First-principles data

Formula & Case & Functional & Remark & Result \\
\hline
H-covered GaP(001)-2×2 & reaction PH3(g) + H* → PH2* + H2(g) (exchange with a surface group; the molecule's H atom bonds to the surface group's H atom, and the rest of the molecule stays on the surface) at a surface P atom, one H on each dimer, 1.18 nm² cell & transition-state theory on ωB97M-V//r2SCAN+rVV10 & not checked against measurements & common logarithm of the barrier-crossing frequency per free site, in s⁻¹, from the gas at 1 Torr and 400 °C -14.2; common logarithm of the barrier-crossing frequency per free site, in s⁻¹, from the gas at 1 Torr and 550 °C -11.1; common logarithm of the barrier-crossing frequency per free site, in s⁻¹, from the gas at 1 Torr and 700 °C -9.0; log10[k(400 °C)/s⁻¹], starting from the adsorbed state -7.3; log10[k(550 °C)/s⁻¹], starting from the adsorbed state -4.0; log10[k(700 °C)/s⁻¹], starting from the adsorbed state -1.6 \\
clean α-MoO3(010) & ligand transfer O* + SiF4 → O-SiF3* + F*, which hands F to a top Mo atom (originally bonded to 6 O), lateral cell area of 1.29 nm² & transition-state theory on RPBE//r2SCAN+rVV10 & not checked against measurements; a lower path may exist; the slab may be too thin & log10 of the gas-surface reaction rate per open site in s⁻¹ at 1 Torr and 150 °C, gas phase as the initial state -23.0; log10 of the gas-surface reaction rate per open site in s⁻¹ at 1 Torr and 250 °C, gas phase as the initial state -18.4; log10 of the gas-surface reaction rate per open site in s⁻¹ at 1 Torr and 350 °C, gas phase as the initial state -15.3 \\